Q: What does DFT (r2SCAN) give for Ir (Fm-3m) (fully relaxed (110)[1-10] shear deformation) (remark: past the first instability in r2SCAN)?
A: The min. Ir-Ir distance at max. stress (neighbors defined at zero strain) is 2.6 Å and the max. Ir-Ir interatomic distance at max. stress (zero-strain neighbor list) is 2.97 Å.